According to r²SCAN+rVV10, Mo3Te4 (space group R-3) has an ωp,min over all directions of 0.82 eV, a largest plasma energy ħω_p along any direction of 1.29 eV, a Drude plasma frequency for E ∥ a of 1.29 eV, a plasma frequency for light polarized along b of 1.29 eV, a Drude plasma frequency for E ∥ c of 0.82 eV and an rms electron velocity at the Fermi level of 2.00 10⁵ m/s.

At the r2SCAN meta-GGA level, orthorhombic CoGeZr (space group Pnma) shows an ωp,min over all directions of 2.06 eV, a largest plasma energy ħω_p along any direction of 2.54 eV, a Drude plasma frequency for E ∥ a of 2.06 eV, a plasma frequency for light polarized along b of 2.54 eV, a Drude plasma frequency for E ∥ c of 2.33 eV and an rms electron velocity at the Fermi level of 2.18 10⁵ m/s.

According to r²SCAN+rVV10, hexagonal GeTi2 (space group P-62m) has an ωp,min over all directions of 1.62 eV, a largest plasma energy ħω_p along any direction of 4.00 eV, a Drude plasma frequency for E ∥ a of 1.62 eV, a plasma frequency for light polarized along b of 1.62 eV, a Drude plasma frequency for E ∥ c of 4.00 eV and an rms electron velocity at the Fermi level of 2.90 10⁵ m/s.

According to GGA-PBEsol, Pr2PdGa7 (space group P-4m2) has an ωp,min over all directions of 2.89 eV, a largest plasma energy ħω_p along any direction of 3.94 eV, a Drude plasma frequency for E ∥ a of 3.94 eV, a plasma frequency for light polarized along b of 3.94 eV, a Drude plasma frequency for E ∥ c of 2.89 eV and an rms electron velocity at the Fermi level of 5.38 10⁵ m/s.